Within r2SCAN, N_O in amorphous Ga-Zn oxide (Ga:Zn = 5:1) (at an O site originally bonded to Ga at 1.81 Å, Ga at 1.84 Å, Zn at 2.08 Å) (remark: a learned potential made the glass; not checked against measurements, and a related check on crystals missed; a single hole may be bound too weakly; one site in one model) is found to have an effective correlation energy U of 0.67 eV.
Within r2SCAN, Sc at the Σ11 (113)[1-10] symmetric tilt grain boundary in fcc Cu (most stable site, one solute atom per 0.85 nm²) is found to have a shortest Sc-Cu distance from the solute of 2.61 Å, a Bader charge of the Sc solute of 1.54 e and a Voronoi volume of the Sc solute of 13.5 Å³.
Within LAK on r²SCAN geometries, an O atom (bonded to 4 In at 2.17 to 2.25 Å) in indium gallium oxide (amorphous, 3 In per 1 Ga) (defect-free, quenched sample 4) (remark: such values missed their lab check; a learned potential made the glass) is found to have a quadrupole coupling C_Q of ¹⁷O of 2.05 MHz.
the aqueous cleavage of the Si-O bond of Si(NHSiH3)2(OH)-OSiH3 (a cluster model of silicon oxynitride) by acid hydrolysis with H3O⁺ (3 further explicit waters, etchant at 1 mol/L, an alternative to the lowest path found, associative path) was studied in r²SCAN-D4/SMD//B3LYP-D4 (remark: this method missed its lab check), where its Gibbs energy barrier at 25 °C (largest rise from the reactants or any minimum reached first) equals 70.6 kJ/mol.
a pair of neutral Li and K atoms in vacuum (lowest electronic state found, classical scattering by the repulsive part of the potential, by centre-of-mass energy) was studied in scalar-relativistic LDA (remark: not checked against measurements), where its momentum-transfer cross section (at 100 eV) equals 1.71 Å², its momentum-transfer cross section (at 300 eV) equals 0.753 Å², its momentum-transfer cross section (at 1000 eV) equals 0.282 Å² and its momentum-transfer cross section (at 3000 eV) equals 0.0917 Å².
Within r2SCAN, an O atom (bonded to 2 In and 1 Ga; 2.72 Å from the defect) at interstitial H (charge -1; as H on metal; nearest metals In at 1.8 Å, In at 1.9 Å, Zn at 3.1 Å, In at 3.3 Å and Ga at 3.3 Å) in amorphous In-Ga-Zn-O (In:Ga:Zn = 4:1:1) (remark: not checked against measurements; a learned potential made the glass; usually not the lowest form at this charge; without the cell's charged background, about 0.2 eV higher per unit of positive charge; with the core hole its sign may differ) is found to have an initial-state O 1s binding-energy shift (relative to its element's mean in the defect-free film) of -0.04 eV and an initial-state O 1s binding-energy shift (relative to the same atom without the defect) of -0.01 eV.
The hop of a host Ti atom into an adjacent Ti vacancy in titanium disilicide (Cmcm) (3.53 Å jump with fractional vector 1, 0, 0) was studied in PBEsol + a wind-force scattering model (remark: the same calculation in r2SCAN missed its lab check; its sign is often wrong in transition metals), where its electron-wind coefficient K, the wind's effective charge times the resistivity (negative if pushed along the electron flow) (current along the jump) equals -435 μΩ cm.
Within HSE06 on r²SCAN geometries, an O atom (neighbours Zn at 1.94 Å (which has 4 O), Zn at 1.98 Å (4 O), Zn at 1.98 Å (4 O), Zn at 2.07 Å (4 O); 2.52 Å from the defect) at interstitial H (charge 0; as H on metal; nearest metals Zn at 1.7 Å, Zn at 1.8 Å, Zn at 2.1 Å, Zn at 3.5 Å and Ga at 3.5 Å) in amorphous In-Ga-Zn-O (In:Ga:Zn = 2:1:3) (remark: a learned potential made the glass; the structure isn't a minimum in HSE06; this form is never the stable one in HSE06) is found to have a net s spin on the atom (in its PAW sphere) of 0.003 electrons and a net p spin on the atom (in its PAW sphere) of 0.138 electrons.
Within transition-state theory on r²SCAN+rVV10, the reaction benzotriazole → C6H4N3* + H* (by N-H scission) on OH-terminated amorphous HfO₂ (6.7 OH nm⁻²) (1.19 nm² cell, gas at 10 Pa) (remark: this method missed its lab check on sticking probabilities; one patch of a glass that a learned potential made) is found to have a Arrhenius activation energy of the reaction from the adsorbed state (250 °C) of 0.02 eV, a log10 of the prefactor of the reaction from the adsorbed state in s⁻¹ (250 °C) of 12.7, a log10 of the rate constant of the reaction from the adsorbed state in s⁻¹ (250 °C) of 12.5 and a log10 of the forward rate per site in s⁻¹, ignoring the reverse reaction (250 °C) of 4.3.
Within ωB97M-V//ωB97X-D3(BJ), the gas-phase dissociation GeCl3(StBu) → GeCl3 + StBu (remark: not checked against measurements) is found to have a bond dissociation energy at 0 K of 3.08 eV.
Within HSE06+rVV10 on r²SCAN+rVV10 geometries, one Fe atom on a free-standing 1H-MoTe₂ sheet with an O impurity on one Te site of the upper surface (remark: not checked against measurements; assumes that the spin changes freely) is found to have a barrier to pass through the sheet from its deepest site of 1.59 eV.
the gas-phase dissociative ionization e⁻ + GaCl3(NMe3) → GaCl2(NMe3)⁺ + Cl + 2 e⁻ was studied in ωB97M-V//ωB97X-D3(BJ) (remark: not checked against measurements), where its thermochemical threshold energy at 0 K equals 10.87 eV.
A C atom (in CO; bonded to O, and to Ru of the surface) of reacted CoCp(CO)2 (split into C6H5CoO (on Ru) and CO (on Ru)) on adsorbate-free Ru(0001) (coverage 0.99 per nm²) was studied in r²SCAN on r²SCAN+rVV10 geometries (remark: other products may be lower), where its Bader charge of C (ground state) equals 0.87 e, its Bader charge of C (with the core hole, counting its charge) equals 0.21 e and its adsorbate's gain of Bader electrons with the core hole (which overstates the charge transfer) equals 1.12.
Within r2SCAN, the hop of a host Mo atom into an adjacent Mo vacancy in Al₈Mo₃ (C2/m) (3.63 Å jump with fractional vector 0, -1, 0, from the 4i Mo site to an equivalent one, cell with β = 101°) (remark: not checked against measurements) is found to have an energy barrier of 6.42 eV.
Within B2GP-PLYP-D3(BJ)//ωB97X-D3(BJ), the gas-phase dissociative ionization e⁻ + B(CF3)Cl2 → BCl2⁺ + CF3 + 2 e⁻ (remark: not checked against measurements) is found to have a thermochemical threshold energy at 0 K of 11.50 eV.
Within r²SCAN + Boltzmann transport with a constant relaxation time, SrAg₅ (P6/mmm) (r2SCAN structure) (remark: this method missed its lab check on Hall coefficients for a constant mean free path) is found to have an ordinary weak-field Hall coefficient at 295 K (negative if electron-like) (field along a) of -0.537 ×10⁻¹⁰ m³/C, an ordinary weak-field Hall coefficient at 295 K (negative if electron-like) (field along c) of -2.44 ×10⁻¹⁰ m³/C and an ordinary weak-field Hall coefficient at 295 K (negative if electron-like) (averaged over directions) of -1.17 ×10⁻¹⁰ m³/C.